First-principles data

NaCaLuF6 (P3) / PET-MAD-S 1.6 (machine-learned potential) / atomic volume 11.8 Å³ per atom
Pt7Ni (Fm-3m) / MACE-MPA-0 (machine-learned potential) / lowest zone-center optical phonon frequency (negative if imaginary) 66.93 cm^-1
CaMg2AgSi (I4mm) / r2SCAN meta-GGA / density of states N(E) averaged over approximately E_F ± 0.2 eV 0.391 states/eV per atom
SrIn2CdCl6 (R3) / DFT-LDA (remark: doubtful: it relaxed to a cell whose proportions differ from the given one's by over 8%) / atomic volume 27.5 Å³ per atom